wurtzite AlN with Cr on 50% of the cation sites, stress-free, one quasi-random Al24Cr24N48 cell, uniform polarization reversal through the layered hexagonal structure / r2SCAN+rVV10 (remark: an electronic state is unsure; a structure has almost no gap, so the k-mesh may be too coarse) / calculated bandgap (at the transition state): 0.00 eV